Calculated properties

r2SCAN predicts that Cu2Y2O5 in Pnma has a magnetization M of 0.00 μB per atom.
r2SCAN gives Zn8PdZr3 in R3m a stiffness matrix element C11 of 202 GPa, a stiffness matrix element C12 of 84.2 GPa, a stiffness matrix element C13 of 77.5 GPa, a stiffness matrix element C33 of 204 GPa, a stiffness matrix element C44 of 61.7 GPa and a stiffness matrix element C14 of -5.6 GPa.